Computed values

## Mg15Si (P-6m2), neutral nitrogen interstitial defect (N(i)), 48-atom supercell, Si-rich conditions
r2SCAN results
formation energy: -1.5 eV

## baddeleyite-type TiO2 (P21/c), yttrium atom occupying a titanium lattice site (YTi), 25% Y doping
r2SCAN results
total magnetization of the cell: 1 μ_B
maximum spin magnetic moment on a single atom: 0.647 μ_B

## In4Ga2Se5S (P3m1), neutral In vacancy (site 2 of 4), 36-atom cell, from the pure elements
SevenNet-0 (machine-learned potential) results
remark: doubtful: it includes the strain energy of another functional's geometry
formation energy: 1.6 eV

## La2Pt5Zn5 (Pmmm), neutral missing zinc atom (VZn) (next to 4 Pt and 4 Zn), 24-atom cell, chemical potentials of the pure elements
PBEsol results
formation energy: 1.4 eV

## TeO3 (R-3c), In substituting for Te, 1 in 8
SCAN results
remark: doubtful: it includes the strain energy of another functional's geometry
substitutional energy: 4.1 eV

## CdSiSbAs (I212121)
HSE06 results
enthalpy of formation: -0.1 eV per atom

## KBrF4 (I4/mcm), cesium atom occupying a potassium lattice site (CsK), 1/4 substitution
SevenNet-0+D3(BJ) (machine-learned potential) results
remark: doubtful: it relaxed to a cell whose proportions differ from the given one's by over 8%
substitutional energy: 0.1 eV

## Ti2MoSi2 (P4/mbm), neutral titanium on the molybdenum site (TiMo), 40-atom supercell
LDA results
DOS within ~0.4 eV of EF: 0.513 states/eV per atom